Relaxed structures from a DFT study of an O vacancy near the interface of amorphous Al2O3 on monolayer WSe2

They can include metastable forms and reference structures, such as a clean host or a free molecule. Learned potentials proposed many of the starting structures, and made any amorphous part.

A reaction's end (Al64H9O99Se32W16, charge +1), relaxed in r2SCAN+rVV10:
220
Lattice="13.1978 0 0 0 11.4296 0 0 0 19.3007" pbc="T T T"
Se 4.07 6.593 1.548
Se 5.719 9.478 1.541
Se 0.783 0.889 1.627
Se 4.065 0.904 1.572
Se 7.38 0.914 1.576
Se 10.677 0.913 1.621
Se 2.41 3.75 1.583
Se 5.723 3.748 1.582
Se 9.015 3.771 1.623
Se 0.756 6.616 1.598
Se 7.384 6.601 1.562
Se 10.673 6.64 1.628
Se 2.41 9.476 1.56
Se 9.031 9.482 1.571
Se 12.315 9.492 1.594
Se 12.302 3.794 1.658
W 4.066 2.805 3.25
W 2.432 5.657 3.239
W 5.722 5.663 3.233
W 0.772 8.531 3.247
W 4.071 8.505 3.201
W 7.363 8.516 3.211
W 5.72 11.38 3.227
W 0.78 2.81 3.282
W 7.367 2.806 3.266
W 10.656 2.815 3.294
W 9.016 5.674 3.272
W 12.314 5.686 3.297
W 10.67 8.54 3.267
W 2.438 11.37 3.253
W 9.01 11.377 3.254
W 12.326 11.38 3.283
Se 0.795 0.898 4.929
Se 4.085 0.898 4.914
Se 7.355 0.892 4.918
Se 10.65 0.894 4.94
Se 2.433 3.766 4.933
Se 5.71 3.766 4.918
Se 8.999 3.767 4.95
Se 0.797 6.624 4.911
Se 4.079 6.615 4.89
Se 7.353 6.635 4.905
Se 10.657 6.644 4.946
Se 2.451 9.45 4.892
Se 5.702 9.462 4.866
Se 8.984 9.461 4.895
Se 12.328 9.476 4.936
Se 12.322 3.766 4.958
H 1.397 7.549 7.024
H 1.735 11.066 7.114
H 9.546 6.251 7.333
O 12.355 0.611 7.715
H 7.464 8.593 7.679
O 6.98 9.427 7.811
O 9.705 10.344 7.783
O 1.381 2.251 7.934
O 9.449 5.486 7.907
O 1.486 10.533 7.879
O 1.316 7.638 7.991
Al 10.633 0.484 8.063
O 6.858 6.191 8.104
O 4.232 7.556 8.126
O 6.632 0.54 8.332
O 9.104 1.2 8.271
O 7.058 3.446 8.329
O 12.037 6.009 8.326
O 4.281 1.968 8.399
O 11.616 3.237 8.36
O 12.129 9.011 8.386
Al 8.035 10.957 8.384
Al 12.956 2.2 8.482
O 4.391 4.781 8.53
Al 5.343 8.973 8.508
O 4.239 10.333 8.64
Al 13.005 10.602 8.624
Al 5.363 3.333 8.697
Al 12.848 7.411 8.688
Al 10.893 4.767 8.802
Al 7.926 5.023 8.775
Al 5.366 6.343 8.884
Al 5.063 0.456 8.988
Al 2.734 7.365 9.024
Al 2.612 2.032 9.07
Al 8.236 2.394 9.135
Al 10.558 9.516 9.061
Al 2.466 10.316 9.407
O 9.285 3.791 9.532
O 11.332 11.069 9.696
O 5.959 8.053 9.847
O 2.305 5.896 9.87
O 2.725 0.513 10.042
O 9.812 8.292 9.977
O 0.698 10.151 10.103
O 8.34 10.522 10.135
Al 3.6 4.646 10.187
O 2.844 8.685 10.229
O 13.114 1.764 10.265
O 2.453 3.239 10.381
O 5.27 3.424 10.531
O 0.056 7.446 10.471
O 7.563 5.128 10.645
O 5.139 0.641 10.729
O 7.76 1.795 10.699
O 10.62 5.599 10.651
O 4.907 5.966 10.654
Al 1.014 6.017 11.12
Al 8.451 8.986 11.133
Al 12.009 0.635 11.226
Al 9.182 4.558 11.209
O 0.048 4.528 11.253
Al 10.718 7.316 11.312
Al 0.032 9.098 11.349
Al 0.909 2.88 11.443
Al 8.537 0.307 11.488
Al 5.708 7.626 11.51
Al 6.129 1.845 11.594
Al 6.001 4.777 11.601
Al 3.587 0.579 11.68
O 10.271 0.943 11.817
O 11.537 8.979 11.881
Al 2.99 8.645 12.028
O 10.407 3.564 12.063
Al 11.708 4.792 12.148
O 9.132 7.549 12.084
O 6.853 8.895 12.069
O 3.675 10.309 12.399
O 1.994 6.267 12.503
O 8.985 10.088 12.513
O 7.048 0.462 12.59
O 2.032 0.923 12.601
O 1.301 8.898 12.563
O 12.894 2.174 12.739
O 6.609 3.351 12.658
O 6.428 6.354 12.678
O 11.69 6.525 12.661
O 4.36 7.76 12.672
O 4.406 1.888 12.799
O 1.907 3.458 12.976
O 4.501 4.781 13.024
Al 10.378 2.17 13.127
O 8.739 5.144 13.143
Al 8.082 6.779 13.193
Al 10.52 9.592 13.239
Al 0.473 0.564 13.433
H 11.639 11.382 13.575
Al 2.575 5.09 13.7
Al 7.231 9.621 13.679
O 8.673 2.256 13.76
O 12.107 4.347 13.843
Al 4.96 6.44 13.845
Al 2.809 1.958 13.906
Al 5.206 3.239 13.925
Al 7.914 3.836 13.946
Al 0.395 3.397 14.095
Al 3.945 10.347 14.144
Al 7.503 1 14.188
O 10.883 11.08 14.185
Al 1.158 8.95 14.312
Al 11.808 6.898 14.371
O 7.85 8.024 14.42
O 10.809 8.413 14.515
O 5.575 9.916 14.655
O 0.508 10.545 14.696
O 10.988 2.169 14.805
O 2.873 9.072 14.849
O 7.931 10.845 14.791
O 3.404 0.438 14.89
O 1.048 1.86 14.865
O 6.502 4.326 14.9
O 1.271 4.786 14.921
O 3.502 6.138 14.866
O 6.148 1.817 14.958
O 3.691 3.191 14.959
O 0.183 7.615 14.95
Al 11.182 3.965 15.35
O 5.787 6.931 15.507
O 11.068 5.85 15.591
Al 10.665 0.589 15.78
O 9.363 4.066 15.882
Al 7.527 7.584 16.157
O 8.956 1.162 16.337
O 12.667 3.517 16.284
Al 10.529 8.84 16.258
Al 4.332 6.387 16.381
O 12.28 0.544 16.53
Al 5.748 10.106 16.452
Al 0.213 10.578 16.533
Al 0.776 4.72 16.594
Al 6.547 4.65 16.621
O 9.916 10.423 16.574
Al 8.222 10.865 16.553
Al 3.22 0.472 16.655
Al 6.039 1.731 16.724
Al 0.399 1.895 16.68
Al 3.555 3.421 16.711
Al 9.607 5.85 16.734
O 9.354 7.63 16.671
Al 3.015 8.925 16.676
Al 0.19 7.764 16.786
O 7.725 5.899 16.904
O 12.145 9.023 16.921
O 7.173 9.19 16.855
Al 8.909 2.755 17.033
O 4.766 4.745 17.037
O 1.329 9.142 16.99
O 4.062 10.339 16.996
O 6.588 0.125 17.088
O 1.527 0.443 17.084
O 4.3 1.839 17.187
O 1.885 3.437 17.212
O 7.114 3.057 17.291
O 0.411 6.193 17.406
O 3.7 7.568 17.4
O 10.201 2.721 18.195
O 10.378 5.329 18.224
H 11.281 5.655 18.322
O 12.853 2.098 18.434
H 11.861 2.231 18.359
H 10.39 3.67 18.416
H 13.181 2.836 18.969

A reaction's end (Al64H9O99Se32W16, charge +1), relaxed in r2SCAN+rVV10:
220
Lattice="13.1978 0 0 0 11.4296 0 0 0 19.3007" pbc="T T T"
Se 4.038 6.62 1.534
Se 2.377 9.503 1.543
Se 5.687 9.506 1.525
Se 0.748 0.921 1.608
Se 4.034 0.934 1.556
Se 7.349 0.942 1.563
Se 10.642 0.942 1.61
Se 2.377 3.779 1.571
Se 5.691 3.776 1.569
Se 8.985 3.799 1.61
Se 12.27 3.823 1.647
Se 0.723 6.643 1.587
Se 7.351 6.628 1.551
Se 10.639 6.666 1.614
Se 8.998 9.51 1.558
Se 12.28 9.519 1.579
W 4.033 2.834 3.236
W 2.399 5.685 3.227
W 5.689 5.691 3.22
W 4.039 8.534 3.185
W 7.329 8.545 3.198
W 0.739 8.56 3.231
W 2.405 11.4 3.233
W 5.688 11.408 3.212
W 8.977 11.405 3.243
W 0.748 2.84 3.268
W 7.335 2.834 3.252
W 10.624 2.843 3.284
W 8.983 5.702 3.261
W 12.28 5.714 3.286
W 10.636 8.567 3.254
W 12.294 11.408 3.267
Se 0.764 0.925 4.911
Se 4.051 0.925 4.898
Se 7.321 0.92 4.905
Se 10.62 0.919 4.929
Se 2.401 3.794 4.921
Se 5.678 3.794 4.905
Se 8.966 3.794 4.939
Se 12.291 3.794 4.947
Se 4.046 6.645 4.876
Se 0.764 6.654 4.898
Se 7.318 6.663 4.894
Se 10.624 6.672 4.936
Se 2.419 9.479 4.872
Se 5.668 9.491 4.853
Se 8.95 9.489 4.881
Se 12.296 9.505 4.921
H 1.409 7.504 7.032
H 1.76 11.031 7.077
H 9.566 6.214 7.376
O 12.389 0.588 7.676
H 7.464 8.529 7.672
O 6.987 9.371 7.782
O 9.732 10.303 7.761
O 1.504 10.506 7.845
O 1.415 2.28 7.914
O 9.467 5.441 7.937
Al 10.654 0.459 8.001
O 1.324 7.587 7.999
O 6.879 6.14 8.124
O 4.233 7.515 8.114
O 9.113 1.15 8.236
O 6.635 0.47 8.322
O 11.616 3.178 8.347
O 7.079 3.405 8.321
O 12.055 5.946 8.335
O 4.296 1.94 8.394
Al 12.988 2.181 8.442
O 12.145 8.967 8.361
Al 8.05 10.901 8.364
O 4.399 4.747 8.532
Al 5.344 8.941 8.485
O 4.241 10.304 8.628
Al 13.023 10.563 8.59
Al 5.382 3.305 8.688
Al 12.848 7.362 8.684
Al 10.908 4.71 8.827
Al 7.948 4.977 8.806
Al 5.378 6.313 8.88
Al 5.07 0.422 8.983
Al 2.744 7.317 9.033
Al 2.625 2.019 9.062
Al 8.261 2.348 9.112
Al 10.585 9.493 9.051
Al 2.472 10.277 9.379
O 9.316 3.722 9.545
O 11.387 11.052 9.649
O 5.955 8.02 9.822
O 2.319 5.847 9.886
O 2.692 0.486 10.017
O 9.87 8.261 9.979
O 0.721 10.076 10.055
O 8.359 10.461 10.11
O 13.167 1.752 10.23
Al 3.629 4.609 10.202
O 2.866 8.654 10.218
O 2.493 3.185 10.431
O 5.284 3.393 10.525
O 0.049 7.383 10.471
O 5.092 0.636 10.726
O 7.735 1.743 10.652
O 7.598 5.046 10.661
O 10.644 5.521 10.682
O 4.933 5.93 10.652
Al 11.942 0.744 11.116
Al 1.005 5.942 11.122
Al 8.495 8.945 11.137
O 0.056 4.431 11.256
Al 9.22 4.446 11.25
Al 10.728 7.278 11.333
Al 0.033 9.047 11.311
Al 8.525 0.271 11.448
Al 0.951 2.794 11.475
Al 5.726 7.61 11.488
Al 6.14 1.812 11.554
Al 6.035 4.738 11.595
Al 3.516 0.606 11.655
O 10.229 0.872 11.663
O 11.553 8.979 11.894
O 9.11 7.47 12.034
Al 2.994 8.659 12.01
O 6.869 8.876 12.039
O 10.435 3.451 12.134
H 12.829 10.972 12.086
Al 11.713 4.713 12.159
O 3.59 10.353 12.398
O 1.846 1.021 12.537
O 1.972 6.22 12.509
O 1.296 8.869 12.54
O 8.994 10.06 12.519
O 7.028 0.423 12.554
O 4.369 7.77 12.64
O 12.487 1.766 12.651
O 6.597 3.285 12.655
O 6.434 6.327 12.661
O 11.697 6.478 12.673
O 4.292 1.882 12.797
O 4.487 4.76 13.025
O 1.775 3.46 13.066
O 8.745 5.085 13.133
Al 10.571 1.909 13.184
Al 8.095 6.725 13.18
Al 10.62 9.841 13.236
Al 0.327 0.565 13.534
Al 7.282 9.603 13.639
O 8.722 2.165 13.748
Al 2.615 5.113 13.72
O 12.193 4.257 13.818
Al 4.99 6.45 13.821
Al 2.746 1.963 13.886
Al 5.195 3.209 13.919
Al 7.972 3.751 13.948
O 10.888 11.385 14.041
Al 7.496 0.973 14.146
Al 3.928 10.368 14.132
Al 11.782 7.005 14.336
Al 1.148 8.948 14.284
Al 0.469 3.558 14.38
O 7.869 7.997 14.387
O 10.857 8.562 14.476
O 5.555 9.922 14.625
O 0.443 10.534 14.655
O 0.925 1.859 14.848
O 3.545 6.192 14.837
O 2.851 9.089 14.825
O 7.907 10.831 14.786
O 3.308 0.447 14.859
O 6.126 1.785 14.928
O 10.969 2.259 14.94
O 6.532 4.29 14.873
O 3.651 3.192 14.953
O 0.176 7.632 14.956
O 1.392 4.905 15.055
Al 11.177 4.002 15.311
O 11.057 5.877 15.497
O 5.819 6.934 15.483
Al 10.642 0.602 15.715
O 9.343 4.108 15.864
Al 7.536 7.594 16.128
O 12.764 3.588 16.232
Al 10.527 8.882 16.224
O 8.935 1.163 16.355
Al 4.365 6.409 16.361
Al 5.747 10.113 16.415
O 12.242 0.518 16.531
O 9.91 10.445 16.546
Al 0.175 10.566 16.528
Al 8.216 10.88 16.541
Al 3.197 0.495 16.636
Al 6.579 4.657 16.584
O 9.374 7.647 16.619
Al 3.01 8.939 16.646
Al 6.053 1.73 16.702
Al 0.296 1.86 16.686
Al 3.582 3.446 16.715
Al 0.849 4.787 16.722
Al 9.61 5.87 16.689
Al 0.178 7.791 16.788
O 7.166 9.189 16.833
O 7.736 5.922 16.896
O 12.138 9.049 16.918
Al 8.926 2.768 17.002
O 4.799 4.765 17.005
O 1.325 9.165 16.97
O 4.049 10.362 16.951
O 6.575 0.122 17.082
O 1.494 0.471 17.06
O 4.305 1.844 17.158
O 7.123 3.062 17.266
O 1.954 3.525 17.309
O 3.699 7.582 17.368
O 0.361 6.247 17.479
O 10.215 2.788 18.177
O 10.438 5.371 18.157
H 11.756 2.302 18.336
H 11.33 5.723 18.258
O 12.761 2.14 18.401
H 10.396 3.746 18.377
H 13.118 2.843 18.964

A reaction's end (Al64H9O99Se32W16, charge +1), relaxed in HSE06+D3(BJ):
220
Lattice="13.1978 0 0 0 11.4296 0 0 0 19.3007" pbc="T T T"
Se 4.024 0.869 1.612
Se 7.337 0.875 1.625
Se 2.367 3.712 1.627
Se 5.682 3.709 1.628
Se 0.71 6.575 1.643
Se 4.027 6.554 1.592
Se 7.34 6.561 1.611
Se 2.365 9.438 1.599
Se 5.676 9.439 1.587
Se 8.985 9.443 1.619
Se 12.267 9.453 1.635
Se 0.73 0.859 1.657
Se 10.627 0.877 1.667
Se 8.974 3.73 1.669
Se 12.259 3.753 1.702
Se 10.627 6.596 1.672
W 4.026 8.468 3.23
W 7.318 8.478 3.246
W 0.737 2.774 3.309
W 4.022 2.767 3.279
W 7.324 2.767 3.299
W 10.614 2.777 3.328
W 2.388 5.618 3.269
W 5.678 5.624 3.265
W 8.971 5.634 3.306
W 12.27 5.646 3.329
W 0.728 8.494 3.273
W 10.624 8.5 3.298
W 2.392 11.335 3.271
W 5.675 11.341 3.258
W 8.965 11.338 3.29
W 12.28 11.342 3.308
Se 0.754 0.858 4.935
Se 4.036 0.858 4.925
Se 7.308 0.853 4.936
Se 2.39 3.729 4.948
Se 5.665 3.727 4.935
Se 0.755 6.59 4.925
Se 4.034 6.58 4.905
Se 7.306 6.595 4.925
Se 2.405 9.417 4.9
Se 5.654 9.423 4.884
Se 8.941 9.421 4.915
Se 12.285 9.438 4.946
Se 10.609 0.853 4.957
Se 8.955 3.727 4.969
Se 12.282 3.727 4.973
Se 10.612 6.606 4.963
H 1.379 7.42 7.044
H 1.732 11.012 7.077
H 9.546 6.218 7.382
O 12.373 0.615 7.698
H 7.444 8.562 7.691
O 6.969 9.397 7.807
O 9.721 10.317 7.78
O 1.399 2.301 7.932
O 9.45 5.454 7.949
O 1.483 10.52 7.862
Al 10.642 0.463 8.004
O 1.308 7.582 7.998
O 6.867 6.15 8.144
O 4.218 7.53 8.115
O 9.11 1.167 8.241
O 6.629 0.489 8.343
O 7.072 3.418 8.33
O 12.022 5.994 8.34
O 4.289 1.96 8.396
O 11.627 3.226 8.366
O 12.139 8.997 8.389
Al 8.042 10.923 8.384
Al 12.975 2.208 8.46
O 4.392 4.761 8.532
Al 5.322 8.959 8.49
O 4.231 10.326 8.632
Al 13.009 10.593 8.616
Al 5.376 3.324 8.692
Al 12.836 7.39 8.697
Al 10.899 4.743 8.834
Al 7.935 4.987 8.818
Al 5.364 6.331 8.886
Al 5.058 0.443 8.987
Al 2.731 7.335 9.034
Al 2.619 2.042 9.064
Al 8.258 2.365 9.114
Al 10.578 9.521 9.075
Al 2.462 10.302 9.383
O 9.307 3.74 9.553
O 11.378 11.077 9.662
O 5.923 8.034 9.822
O 2.318 5.866 9.886
O 2.693 0.51 10.014
O 9.874 8.284 9.998
O 0.714 10.108 10.073
O 8.374 10.477 10.12
O 13.158 1.775 10.242
Al 3.624 4.627 10.197
O 2.852 8.678 10.211
O 2.487 3.208 10.429
O 5.277 3.407 10.521
O 0.054 7.397 10.476
O 7.738 1.754 10.649
O 4.924 5.938 10.649
O 5.085 0.657 10.727
O 7.592 5.055 10.666
O 10.639 5.541 10.688
Al 11.938 0.769 11.129
Al 1.009 5.953 11.126
Al 8.512 8.966 11.15
O 0.053 4.45 11.262
Al 9.218 4.471 11.251
Al 10.727 7.295 11.344
Al 0.037 9.054 11.309
Al 8.532 0.292 11.45
Al 6.145 1.823 11.538
Al 0.948 2.813 11.476
Al 5.726 7.63 11.485
Al 6.021 4.753 11.585
Al 3.51 0.634 11.651
O 10.227 0.901 11.671
O 11.562 8.995 11.899
O 9.113 7.486 12.039
Al 2.996 8.69 12.001
O 6.881 8.889 12.027
O 10.427 3.479 12.14
H 12.816 10.997 12.094
Al 11.711 4.731 12.163
O 3.585 10.38 12.386
O 7.033 0.44 12.541
O 1.837 1.047 12.525
O 1.977 6.221 12.505
O 1.301 8.882 12.532
O 9.003 10.08 12.522
O 6.586 3.291 12.635
O 6.425 6.347 12.646
O 4.367 7.792 12.622
O 12.482 1.792 12.653
O 11.693 6.492 12.675
O 4.28 1.902 12.789
O 4.492 4.772 13.01
O 1.771 3.474 13.061
O 8.723 5.102 13.12
Al 10.571 1.939 13.184
Al 8.081 6.742 13.166
Al 10.63 9.863 13.233
Al 0.324 0.591 13.524
Al 7.285 9.622 13.625
O 8.715 2.187 13.744
Al 2.614 5.12 13.714
O 12.19 4.272 13.819
Al 4.982 6.46 13.799
Al 2.738 1.986 13.871
Al 5.184 3.22 13.899
Al 7.939 3.758 13.893
O 10.892 11.405 14.034
Al 7.49 0.994 14.129
Al 3.925 10.398 14.116
Al 11.781 7.027 14.331
Al 1.15 8.974 14.271
Al 0.467 3.574 14.375
O 7.865 8.018 14.367
O 10.861 8.584 14.468
O 5.553 9.954 14.595
O 0.445 10.558 14.634
O 3.301 0.472 14.837
O 0.919 1.877 14.835
O 6.531 4.298 14.844
O 3.549 6.2 14.821
O 2.854 9.115 14.799
O 7.9 10.855 14.769
O 6.121 1.803 14.905
O 10.966 2.279 14.938
O 3.647 3.213 14.934
O 0.174 7.66 14.935
O 1.39 4.92 15.039
Al 11.181 4.024 15.312
O 5.824 6.944 15.448
O 11.069 5.901 15.495
Al 10.638 0.617 15.7
O 9.377 4.135 15.889
Al 7.54 7.615 16.103
O 12.78 3.601 16.226
Al 10.531 8.9 16.212
O 8.943 1.179 16.349
Al 4.379 6.428 16.334
Al 5.752 10.144 16.379
O 12.239 0.526 16.512
Al 6.592 4.676 16.547
O 9.906 10.46 16.527
Al 0.179 10.584 16.499
Al 8.216 10.902 16.519
Al 3.195 0.524 16.609
O 9.376 7.667 16.599
Al 3.018 8.965 16.614
Al 6.057 1.755 16.675
Al 0.275 1.865 16.664
Al 3.596 3.475 16.695
Al 0.864 4.811 16.71
Al 9.616 5.888 16.682
Al 0.183 7.814 16.761
O 7.16 9.213 16.802
O 7.738 5.946 16.86
O 12.145 9.07 16.9
O 1.331 9.187 16.933
O 4.052 10.391 16.913
O 1.492 0.498 17.037
Al 8.938 2.786 16.992
O 4.818 4.787 16.977
O 6.578 0.146 17.056
O 4.309 1.867 17.13
O 7.13 3.082 17.234
O 1.99 3.59 17.313
O 3.719 7.614 17.327
O 0.382 6.277 17.451
O 10.198 2.805 18.194
O 10.415 5.403 18.165
H 11.76 2.314 18.343
H 11.296 5.763 18.288
O 12.756 2.144 18.391
H 10.37 3.757 18.391
H 13.125 2.815 18.976

A reaction's end (Al64H9O99Se32W16, charge +1), relaxed in HSE06+D3(BJ):
220
Lattice="13.1978 0 0 0 11.4296 0 0 0 19.3007" pbc="T T T"
Se 4.034 0.824 1.629
Se 7.347 0.832 1.639
Se 2.379 3.669 1.64
Se 5.692 3.666 1.642
Se 4.038 6.513 1.606
Se 7.351 6.519 1.623
Se 2.377 9.396 1.617
Se 5.687 9.397 1.604
Se 8.997 9.401 1.632
Se 0.744 0.812 1.676
Se 10.64 0.834 1.679
Se 8.983 3.687 1.681
Se 12.269 3.71 1.714
Se 0.722 6.533 1.655
Se 10.64 6.556 1.687
Se 12.28 9.411 1.65
W 4.036 8.425 3.247
W 0.747 2.73 3.322
W 4.033 2.724 3.293
W 7.335 2.725 3.313
W 10.625 2.735 3.339
W 2.399 5.576 3.282
W 5.689 5.582 3.279
W 8.982 5.592 3.317
W 12.282 5.603 3.342
W 7.331 8.435 3.26
W 0.739 8.451 3.289
W 10.636 8.459 3.312
W 2.403 11.291 3.291
W 5.687 11.298 3.275
W 8.977 11.296 3.303
W 12.291 11.299 3.324
Se 4.049 0.816 4.943
Se 5.676 3.685 4.948
Se 0.767 6.545 4.94
Se 4.045 6.535 4.92
Se 7.319 6.552 4.936
Se 2.416 9.374 4.92
Se 5.666 9.379 4.9
Se 8.954 9.379 4.93
Se 0.763 0.817 4.951
Se 7.321 0.81 4.95
Se 10.619 0.814 4.969
Se 2.401 3.686 4.96
Se 8.967 3.686 4.981
Se 12.292 3.684 4.985
Se 10.624 6.564 4.972
Se 12.296 9.395 4.962
H 1.375 7.471 7.03
H 1.71 11.072 7.112
H 9.536 6.257 7.339
O 12.344 0.643 7.73
H 7.452 8.631 7.69
O 6.968 9.457 7.829
O 9.7 10.357 7.795
O 1.373 2.27 7.943
O 9.44 5.501 7.917
O 1.472 10.555 7.887
O 1.307 7.638 7.984
Al 10.626 0.49 8.057
O 6.855 6.203 8.119
O 4.225 7.574 8.117
O 6.636 0.565 8.347
O 9.109 1.218 8.274
O 7.059 3.462 8.333
O 12.012 6.063 8.329
O 4.282 1.993 8.393
O 11.637 3.292 8.374
O 12.131 9.044 8.403
Al 8.034 10.981 8.4
Al 12.951 2.23 8.493
O 4.391 4.8 8.523
Al 5.327 8.994 8.503
O 4.237 10.36 8.631
Al 12.998 10.637 8.642
Al 5.364 3.356 8.695
Al 12.845 7.445 8.696
Al 10.894 4.804 8.806
Al 7.921 5.036 8.784
Al 5.36 6.366 8.883
Al 5.06 0.48 8.982
Al 2.73 7.387 9.018
Al 2.612 2.058 9.063
Al 8.238 2.412 9.134
Al 10.56 9.544 9.076
Al 2.464 10.345 9.4
O 9.283 3.81 9.538
O 11.332 11.095 9.702
O 5.931 8.073 9.839
O 2.312 5.921 9.866
O 2.736 0.539 10.03
O 9.826 8.317 9.991
O 0.701 10.185 10.11
O 8.363 10.54 10.142
Al 3.602 4.668 10.175
O 2.84 8.714 10.212
O 13.113 1.79 10.268
O 2.454 3.267 10.368
O 5.268 3.443 10.52
O 0.067 7.468 10.472
O 7.565 5.144 10.644
O 4.908 5.979 10.644
O 5.142 0.662 10.72
O 7.768 1.807 10.694
O 10.623 5.62 10.654
Al 1.024 6.037 11.118
Al 8.481 9.009 11.141
Al 12.019 0.658 11.233
Al 9.186 4.585 11.205
O 0.054 4.553 11.253
Al 10.731 7.334 11.318
Al 0.044 9.12 11.344
Al 0.914 2.906 11.435
Al 8.551 0.332 11.485
Al 5.718 7.647 11.498
Al 6.136 1.857 11.578
Al 5.996 4.794 11.583
Al 3.595 0.605 11.666
O 10.278 0.969 11.826
O 11.554 8.996 11.882
Al 3.003 8.679 12.009
O 10.406 3.593 12.065
Al 11.714 4.81 12.147
O 9.151 7.571 12.089
O 6.878 8.905 12.051
O 3.685 10.335 12.378
O 2.006 6.273 12.492
O 1.318 8.917 12.547
O 9 10.11 12.516
O 7.061 0.479 12.574
O 2.046 0.946 12.583
O 6.608 3.362 12.63
O 4.367 7.784 12.646
O 12.914 2.2 12.732
O 6.428 6.376 12.657
O 11.699 6.539 12.659
O 4.415 1.907 12.781
O 1.921 3.475 12.96
O 4.514 4.796 13.002
Al 10.376 2.202 13.125
O 8.727 5.166 13.123
Al 8.077 6.803 13.171
Al 10.536 9.61 13.234
Al 0.49 0.591 13.409
H 11.625 11.419 13.586
Al 2.584 5.101 13.684
Al 7.25 9.645 13.658
O 8.672 2.284 13.754
O 12.115 4.356 13.835
Al 4.962 6.454 13.816
Al 2.817 1.981 13.882
Al 5.208 3.254 13.898
Al 7.893 3.851 13.89
Al 0.408 3.413 14.079
Al 3.958 10.375 14.118
Al 7.504 1.024 14.166
O 10.895 11.093 14.182
Al 1.172 8.978 14.293
Al 11.817 6.924 14.361
O 7.856 8.048 14.396
O 10.821 8.434 14.505
O 5.589 9.948 14.618
O 0.52 10.572 14.665
O 1.063 1.879 14.845
O 10.992 2.185 14.794
O 3.515 6.15 14.84
O 2.889 9.1 14.815
O 7.937 10.875 14.772
O 3.417 0.462 14.86
O 6.154 1.838 14.932
O 3.7 3.21 14.932
O 6.508 4.337 14.866
O 1.282 4.799 14.898
O 0.192 7.646 14.921
Al 11.2 3.986 15.344
O 5.799 6.941 15.469
O 11.09 5.873 15.58
Al 10.677 0.607 15.77
O 9.408 4.089 15.901
Al 7.542 7.606 16.128
Al 10.544 8.859 16.245
O 8.981 1.181 16.337
O 12.689 3.531 16.269
Al 4.351 6.405 16.347
Al 5.768 10.139 16.408
O 12.297 0.562 16.509
Al 0.234 10.603 16.497
Al 8.237 10.891 16.528
Al 3.235 0.498 16.619
Al 0.795 4.739 16.571
Al 6.564 4.671 16.58
O 9.366 7.648 16.648
Al 3.036 8.95 16.635
O 9.926 10.439 16.557
Al 6.056 1.756 16.694
Al 0.413 1.913 16.658
Al 3.574 3.442 16.68
Al 9.622 5.866 16.718
Al 0.209 7.787 16.751
O 7.181 9.215 16.82
O 7.737 5.922 16.86
O 12.163 9.041 16.9
O 1.348 9.166 16.941
Al 8.931 2.776 17.027
O 4.785 4.765 17.003
O 4.081 10.365 16.951
O 6.603 0.151 17.058
O 1.545 0.466 17.053
O 4.316 1.861 17.156
O 1.911 3.468 17.19
O 7.13 3.081 17.256
O 0.449 6.222 17.366
O 3.723 7.595 17.352
O 10.193 2.742 18.218
O 10.358 5.362 18.225
O 12.876 2.109 18.423
H 11.892 2.25 18.367
H 10.374 3.686 18.434
H 11.241 5.708 18.366
H 0.022 2.812 18.986
